DFT results

Q: What does HSE06 give for a neutral Pd-on-Mg antisite defect (next to 2 Ca, 9 Mg and 1 Pd) in CaMg11Pd in No. 2 (26-site supercell, all Δμ = 0 relative to the elemental phases) (remark: doubtful: it includes the strain energy of another functional's geometry)?
A: The formation energy E_f is -1.65 eV.

Q: What does HSE06+D3 give for a sheet of HfZrS3Te in Pm (2 layers)?
A: The cleavage energy E_cl is 0.22 J/m2.

Task: estimate the PBEsol result for a neutral Au monovacancy (next to 2 Ag and 10 Au) in Au7Ag2 in No. 162 (27-atom cell, Au-rich growth conditions).
Answer: formation energy E_f 0.74 eV

Q: What does HISS give for F substituting for B in Cr2B in I4/mcm (1 in 8)?
A: The density of states within about 0.4 eV of the Fermi energy is 0.411 states/eV per atom.

Task: estimate the PBEsol result for the (101) face of Fe2Co4CGe2 in No. 139 (16.5 Å slab).
Answer: average nearest-neighbour interatomic distance 1.981 Å, geometric slab thickness excluding atomic radii 14.79 Å and shortest nearest-neighbor distance 1.829 Å

Q: What does HSE06 give for Na3LiB4C4 in P-6m2?
A: The formation enthalpy is -0.12 eV per atom.

Q: What does RPA@r2SCAN give for CsRbPdH4 in No. 119?
A: The formation enthalpy is -0.29 eV per atom.

Q: What does r²SCAN give for the (10-10) face of MgVN2 in No. 166 (5.0 Å slab)?
A: The specific surface energy is 2.25 J/m2.